compound & space group & system & experiment & theory & remark & EA [eV] \\
\hline
tetragonal YScN$_{2}$ & P4/mmm & (110) face, d$_{slab}$ = 4.7 Å & - & r2SCAN+rVV10 & - & 2.22 \\
hexagonal ordered In$_{0.5}$Ga$_{0.5}$Te & P6$_{3}$mc & two-dimensional crystal, 2 layers thick & - & HSE06@PBE & doubtful & 3.80 \\
half-Heusler TiCoSb & - & (110) face, d$_{slab}$ = 6.2 Å & - & GGA-PBE & - & 4.18 \\
InGaP2 & Pmn21 & (100) surface, 4.0 Å film & - & HSEsol & - & 3.50 \\
trigonal Hf$_{3}$SeS$_{5}$ & P31m & two-dimensional crystal, 1 layer thick & - & HSE06 & - & 4.86 \\
trigonal ordered Ga$_{0.5}$Al$_{0.5}$N & P3m1 & (11$\bar{2}$0) face, d$_{slab}$ = 4.8 Å & - & GGA-PBE & - & 3.93 \\
cassiterite (SnO$_{2}$) & - & (100) face, d$_{slab}$ = 9.5 Å & SnO2 (P42/mnm): electron affinity = 4.8 eV & GGA-PBEsol & - & 6.53 \\
Si3As3N & P63/m & (0001) surface, 5.7 Å film & - & r²SCAN & - & 4.35 \\
fcc LaH$_{3}$ & - & (110) face, d$_{slab}$ = 5.8 Å & - & GGA-PBEsol & - & 1.65 \\
tetragonal AuBr & P4$_{2}$/ncm & two-dimensional crystal, 2 layers thick & - & HSE06@PBE & - & 3.25 \\
triclinic ordered PbSe$_{0.5}$Te$_{0.5}$ & P$\bar{1}$ & (001) face, d$_{slab}$ = 21.8 Å & - & LDA & - & 3.70 \\
orthorhombic ordered Mg$_{0.25}$Cd$_{0.75}$O & Amm2 & (010) face, d$_{slab}$ = 12.9 Å & - & LDA & - & 5.33 \\
AlSb & F-43m & (110) surface, 10.9 Å film & electron affinity = 3.65 eV (single crystal, (110) face, photoelectric threshold minus gap) & GGA-PBE & - & 4.17 \\
monoclinic SnPtS$_{2}$Se$_{2}$ & C2/m & two-dimensional crystal, 2 layers thick & - & PBE+D3(BJ) & - & 4.85 \\
trigonal Al$_{3}$P$_{2}$As & P3m1 & (11$\bar{2}$0) face, d$_{slab}$ = 3.9 Å & - & PBE+D3 & - & 3.56 \\
tetragonal Ga$_{3}$PSb$_{2}$ & I$\bar{4}$m2 & (100) face, d$_{slab}$ = 6.3 Å & - & HSE06 & doubtful: the step to a band edge, which was taken from another method's bands, may not hold here & 4.43 \\
rhombohedral KTiSe$_{2}$ & R3m & (11$\bar{2}$0) face, d$_{slab}$ = 7.5 Å & - & GGA-PBE & - & 2.24 \\
tetragonal Tl$_{2}$CdSnTe$_{4}$ & I$\bar{4}$2m & (100) face, d$_{slab}$ = 4.3 Å & - & PBE0@PBE & - & 4.03 \\
hexagonal TiO$_{2}$ & P6$_{2}$22 & (10$\bar{1}$1) face, d$_{slab}$ = 7.8 Å & TiO2 (phase not stated): electron affinity = 4.1 eV (from conduction band minimum versus vacuum) & GGA-PBE & - & 4.48 \\
wurtzite MgO & - & (10$\bar{1}$0) face, d$_{slab}$ = 14.3 Å & MgO (Fm-3m): electron affinity = 1 eV & LAK & - & 2.35 \\
trigonal GaAl$_{2}$P$_{3}$ & P3m1 & (11$\bar{2}$0) face, d$_{slab}$ = 5.8 Å & - & GGA-PBEsol & - & 5.21 \\
rhombohedral MgSnN$_{2}$ & R3m & (11$\bar{2}$0) face, d$_{slab}$ = 5.1 Å & - & GGA-PBE & - & 4.48 \\
ordered SnS$_{0.5}$Se$_{0.5}$ & - & two-dimensional crystal & - & GGA-PBEsol & doubtful: the k-points may have missed a band edge, or a crossing of bands & 3.34 \\
rhombohedral Cs$_{2}$O & R$\bar{3}$m & (11$\bar{2}$0) face, d$_{slab}$ = 6.4 Å & Cs2O (R-3m): electron affinity = 0.6 eV & GGA-PBE & - & 1.62 \\